Calculated properties

SrGa<sub>2</sub>Si<sub>2</sub>O<sub>8</sub> feldspar
functional: DFT-r2SCAN
bulk modulus: 84 GPa

BaPa2O6 (space group P-31m)
functional: DFT-r2SCAN
bulk modulus: 75 GPa